Computed values

Formula & Case & Method & Remark & Result \\
\hline
p(2×2) buckled-dimer reconstruction of clean Si(100) & band of the rock of CH3 bonded to N (mixed with the bend of CH bonded to two C and Hf; antisymmetric N-C stretch of CH3 bonded to N; the 2nd highest in wavenumber of 3 such; 8 modes per cell) at the reacting site after the step HfCp(NMe2)3 → Hf(C5H5)(NMe2)2* + NMe2*, 1.2 nm² cell & DFT (PBEsol) & not checked against measurements; the product may have lower forms & integrated IR absorption intensity per cell, polarised along the surface normal 2.9 km/mol \\
α-cristobalite SiO2(101) with 4.9 single silanols per nm² & band of the O-H stretch of OH bonded to Si (one mode per cell) at the reacting site after the step Hf-O-H* + ZnEt2 → Hf-O-ZnEt* + C2H6 (earlier: HfCl4 binds at O-H and loses Cl as HCl, then H2O replaces the grafted group's Cl with OH, releasing HCl (three times)), 1.6 nm² cell & DFT (PBEsol) & not checked against measurements; another conformer than in r2SCAN+rVV10; the product may have lower forms; rough, from few k-points & infrared band strength per cell, summed over the two in-plane axes 350 km/mol \\
β-Si3N4(0001) with 6.0 NH2 and 6.0 NH per nm² & band of the Hf-N stretch of NH2 bonded to Hf (mixed with the motion of the slab's own bonds; one mode per cell) at the reacting site after the step N-H* + N-Hf(NH2)3* → (N)2Hf(NH2)2* + NH3 (earlier: HfCl4 binds at N-H and loses Cl as HCl, then NH3 replaces the grafted group's Cl with NH2, releasing HCl (three times)), 1.5 nm² cell & DFT (PBEsol) & not checked against measurements; the product may have lower forms; less sure, as it couples to atoms that were held; rough, from few k-points & infrared band strength per cell, summed over the two in-plane axes 44 km/mol \\
bare Ru(0001) & band of the C-H stretch of CH3 bonded to N (the 3rd highest in wavenumber of 3 such; one mode per cell) at the reacting site after the step SiMe3* → SiMe2* + Me* (earlier: SiMe3(NMe2) dissociates at its bond to NMe2), 1.0 nm² cell & rev-vdW-DF2 & not checked against measurements; the product may have lower forms & integrated IR absorption intensity per cell, polarised along the surface normal 3.0 km/mol \\
bare Mo(110) & band of the rock of CH2 bonded to C and three Mo (one mode per cell) at the reacting site before the step Et* → CH2=CH2* + H* (earlier: Et is adsorbed alone), 1.1 nm² cell & rev-vdW-DF2 & not checked against measurements & integrated IR absorption intensity per cell, polarised along the surface normal 0.0 km/mol \\
Ir(111) with no preadsorbed species & band of the Ir-O stretch of O bonded to Ir and Mo (one mode per cell) at the reacting site after the step MoO2Cl* → MoO2* + Cl* (earlier: MoO2Cl2 dissociates at its bond to Cl), 1.0 nm² cell & r2SCAN+rVV10 & not checked against measurements; the product may have lower forms & integrated IR absorption intensity per cell, polarised along the surface normal 6.3 km/mol \\
hydroxylated hexagonal La2O3(0001) at a coverage of 10.0 OH per nm² & band of the bend of OH bonded to Hf and two La (the highest in wavenumber of 3 such; one mode per cell) at the reacting site before the step O-H* + O-HfCl3* → (O)2HfCl2* + HCl (earlier: HfCl4 binds at O-H and loses Cl as HCl), 1.2 nm² cell & r2SCAN+rVV10 & not checked against measurements; one of several forms of this termination & integrated IR absorption intensity per cell, polarised along the surface normal 58 km/mol \\
amorphous InGaZnO4 slab bearing 6.9 OH per square nanometer of surface & band of the bend of OH bonded to Ga (mixed with the bend of OH bonded to two Zn; the lower in wavenumber of 2 such; one mode per cell) at the reacting site before the step O-H* + O-AlCl2* → (O)2AlCl* + HCl (earlier: AlCl3 monomer binds at O-H and loses Cl as HCl), 1.2 nm² cell & DFT (PBEsol) & not checked against measurements; one small patch, and a learned potential made the glass; other bonds also changed, which the equation doesn't show & integrated IR absorption intensity per cell, polarised along the surface normal 12 km/mol \\
amine-functionalized monoclinic HfO2(001) (3.8 bridging NH2 per nm², 3.8 bridging OH per nm²) & band of the antisymmetric Hf-O stretch of OH bonded to two Hf (mixed with the antisymmetric Hf-N stretch of NH bonded to three Hf; one mode per cell) at the reacting site after the step N-H* + HfCl4 → N-HfCl3* + HCl, 1.1 nm² cell & DFT (PBEsol) & not checked against measurements; the product may have lower forms; less sure, as it couples to atoms that were held & integrated IR absorption intensity per cell, polarised along the surface normal 2.0 km/mol \\